With r2SCAN+rVV10, we obtain for CO2 adsorbed on W(110)-(2×1)-O with 0.5 ML O in threefold hollows (not dissociated, surface concentration 0.88E14 cm-2) (remark: a lower site may have been missed) a shortest interfacial C-W bond, adsorbate C to substrate W of 2.17 Å, a shortest interfacial O-W bond, adsorbate O to substrate W of 2.07 Å and a maximum change in C–O bond length upon adsorption of 0.315 Å.